DFT results

Compound	Space group	Method	ΔHf [eV atom⁻¹]
CoPt3	Pm-3m	r2SCAN+rVV10	-0.13
La3RhSe2	Immm	r2SCAN	-1.74
Pr₄CoNi intermetallic	Pmc2₁, no. 26	r2SCAN	-0.04
Ca₂In₂SeS₄	P3̄m1, no. 164	rev-vdW-DF2	-1.28
titanium niobium nitride (Ti₃NbN₄)	Pm3̄m, no. 221	r2SCAN	-1.74
GdZn₂ intermetallic	Imma, no. 74	r2SCAN	-0.41
ErPdCu4	F-43m	r2SCAN	-0.39
strontium bismuth oxide (SrBi₂O₆)	P3̄1m, no. 162	HSE06	-1.31
Sc4GeSe3	I4/mmm	r2SCAN	-1.66
lithium beryllium boride (LiBeB)	P2₁/m, no. 11	r2SCAN+rVV10	-0.12
CaIn2O4	Fd-3m	HSE06	-2.04
manganese iron boride (MnFe₂B₄)	Immm, no. 71	r2SCAN	-0.28
zirconium cobalt antimonide (Zr₅CoSb₃)	P6₃/mcm, no. 193	r2SCAN	-0.73
rubidium hafnium oxide (Rb₂HfO₃)	Pnma, no. 62	r2SCAN	-2.70
SrHgSn intermetallic	P6₃mc, no. 186	r2SCAN+rVV10	-0.67
MgAl2GeN4	Pmn21	r2SCAN	-1.18